ordered GeSe₀.₂₅S₀.₇₅ (No. 2), W_Ge center, ordered alloy, Wyckoff position 2i, coordinated by 3 S at an average distance of 2.44 Å; r²SCAN+rVV10 (remark: the spin is unsure); W site-projected magnetic moment inside the PAW augmentation sphere, defect charge -1: 0.83 μB